Computed values

1. Au substituting for Si at the Σ19 (331)[1-10] symmetric tilt grain boundary in diamond-cubic Si, substituting for Si 3.9 Å from the boundary plane, charge 0, one solute atom per 0.97 nm²: r2SCAN meta-GGA (remark: not checked against measurements) dopant or impurity segregation energy, bulk Si substitutional site as zero (negative if trapped) -0.38 eV